Within HSE12s, the (11-20) surface of NbAuAl [P-6m2] (13.1 Å film) (remark: doubtful: it includes the strain energy of another functional's geometry) is found to have a surface energy of 1.79 J/m².